DFT-LDA gives a zinc atom occupying a platinum lattice site in PtRhSi (F-43m) (on 1 of 8 sublattice sites) a density of states within about 0.4 eV of the Fermi level of 0.263 states/eV per atom.
rMS-RPBEl predicts that Nb<sub>3</sub>ScBa<sub>4</sub>O<sub>12</sub> (Im-3m) has a density of states within about 0.4 eV of the Fermi level of 0.250 states/eV per atom.
GGA-PBEsol predicts that an indium atom occupying a ruthenium lattice site in IrRuMoW (Pmmm) (on 1 of 8 sublattice sites) has a density of states within about 0.4 eV of the Fermi level of 0.698 states/eV per atom.
HSE predicts that AlAgRuMo<sub>5</sub> (Pmm2) has a density of states within about 0.4 eV of the Fermi level of 0.449 states/eV per atom.
r²SCAN gives a neutral missing tellurium atom in ScAsTe (P4/nmm) (supercell size: 24 atoms) (remark: doubtful) a density of states within about 0.4 eV of the Fermi level of 0.227 states/eV per atom.
r²SCAN predicts that a neutral missing gallium atom (next to 3 As, 2 Ga and 1 Sb) in ordered GaAs<sub>0.5</sub>Sb<sub>0.5</sub> (P2<sub>1</sub>) (supercell size: 32 atoms) has a density of states within about 0.4 eV of the Fermi level of 0.350 states/eV per atom.
HSE gives a copper atom occupying a calcium lattice site in MoCa<sub>6</sub>O<sub>8</sub> (I4/mmm) (on 1 of 12 sublattice sites) a density of states within about 0.4 eV of the Fermi level of 0.011 states/eV per atom, a net spin moment of the cell of 3 μB and a largest spin moment on one atom of 1.254 μB.
rVV10 gives C1b RhMnSb a density of states within about 0.4 eV of the Fermi level of 0.643 states/eV per atom, a spin polarisation near the Fermi level of 17.92 % and a largest spin moment on one atom of 3.416 μB.
BEEF-vdW predicts that an iron atom occupying a cobalt lattice site (next to 9 Co and 3 Cu) in CuNi<sub>3</sub>Co<sub>3</sub> (R3m) (with 8.33% iron) has a density of states within about 0.4 eV of the Fermi level of 1.074 states/eV per atom, a spin polarisation near the Fermi level of -61.56 %, a net spin moment of the cell of 26.49 μB and a largest spin moment on one atom of 2.490 μB.
DFT-LDA gives Sb substituting for Te (site 2 of 3) in Hf2NbS3Te3 (P3m1) (1 in 12) a density of states within about 0.4 eV of the Fermi level of 0.460 states/eV per atom.
GGA-PBEsol gives a neutral missing hafnium atom (site 1 of 3) in ZrHf<sub>5</sub>C<sub>2</sub>N<sub>4</sub> (P-3m1) (supercell size: 36 atoms) a density of states within about 0.4 eV of the Fermi level of 0.194 states/eV per atom.
GGA-PBEsol gives a silver atom occupying a gold lattice site (site 2 of 3) in AlGa<sub>3</sub>Au<sub>4</sub>La<sub>2</sub> (C222) (on 1 of 12 sublattice sites) a density of states within about 0.4 eV of the Fermi level of 0.512 states/eV per atom.
GGA-PBEsol gives CuAuCa<sub>2</sub> (P4/mmm) a density of states within about 0.4 eV of the Fermi level of 0.630 states/eV per atom.
r2SCAN+SOC predicts that a neutral gallium antisite on the platinum site in Ga<sub>2</sub>Pt<sub>3</sub>Sr (P6/mmm) (supercell size: 36 atoms) has a density of states within about 0.4 eV of the Fermi level of 0.322 states/eV per atom.
GGA-PBEsol predicts that Au<sub>2</sub>Ca<sub>2</sub>AsSb (P3m1) has a density of states within about 0.4 eV of the Fermi level of 0.131 states/eV per atom.
r2SCAN+rVV10 predicts that a rhodium atom occupying an iridium lattice site (next to 4 Ir and 8 Nb) in ZnIr<sub>4</sub>Nb<sub>3</sub> (P4/mmm) (on 1 of 16 sublattice sites) has a density of states within about 0.4 eV of the Fermi level of 0.735 states/eV per atom.
rMS-RPBEl predicts that a neutral Pd-on-Al antisite (13-fold site) in LaRuPd2Al4 (R-3m) (32-atom cell) has a density of states within about 0.4 eV of the Fermi level of 0.420 states/eV per atom.
HSE gives a neutral missing magnesium atom (next to 2 Mg and 6 Zn) in Zn<sub>3</sub>Mg<sub>4</sub> (R-3) (supercell size: 28 atoms) a density of states within about 0.4 eV of the Fermi level of 0.278 states/eV per atom.
GGA-PBEsol predicts that a tin atom occupying a magnesium lattice site in Ga<sub>2</sub>Cu<sub>3</sub>Mg (P6<sub>3</sub>/mmc) (on 1 of 6 sublattice sites) has a density of states within about 0.4 eV of the Fermi level of 0.305 states/eV per atom.
r2SCAN+SOC predicts that Ir<sub>3</sub>Mo<sub>2</sub>B<sub>5</sub> (Imm2) has a density of states within about 0.4 eV of the Fermi level of 0.343 states/eV per atom.
SOGGA gives a neutral missing platinum atom (8-fold site) in Ga<sub>4</sub>Pt<sub>3</sub>Y (P4/mmm) (supercell size: 32 atoms) a density of states within about 0.4 eV of the Fermi level of 0.454 states/eV per atom.
GGA-PBEsol predicts that the neutral nitrogen self-interstitial in Hf<sub>5</sub>TiC<sub>5</sub>N (P2/m) (supercell size: 24 atoms) has a density of states within about 0.4 eV of the Fermi level of 0.224 states/eV per atom.
GGA-PBEsol predicts that Ga substituting for Si (9-fold site) in LaPd6Si4 (P-6m2) (1 in 12) has a density of states within about 0.4 eV of the Fermi level of 0.427 states/eV per atom.
r²SCAN gives InAlAu<sub>2</sub>Ti<sub>2</sub> (Amm2) (remark: doubtful: the average over energy may be far from the value at the Fermi level itself, and can even change the other way) a density of states within about 0.4 eV of the Fermi level of 0.792 states/eV per atom.